Q: What does r²SCAN with HSE06 band edges give for Cl on F's site in CaF2 (Fm-3m) (remark: a further charge may be stable; the carriers may be the host's own; a charge may not be stable)?
A: The highest stable charge is 4 e.

Q: What does DD-RSH-CAM give for interstitial B in zinc-blende CdS (F-43m) (remark: a lower state may be missing; this method missed its lab check)?
A: The highest stable charge is 3 e and the lowest stable charge is 0.00 e.

Q: What does r²SCAN with HSE06 band edges give for Sb on the Li site in ferroelectric NbLiO3 (R3c) (remark: a further charge may be stable)?
A: The highest stable charge is 4 e and the lowest stable charge is 2 e.

Task: estimate the DD-RSH-CAM result for interstitial P in alpha-Sb2Te3 (remark: a lower state may be missing; this method missed its lab check).
Answer: highest stable charge 0.00 e and lowest stable charge -1 e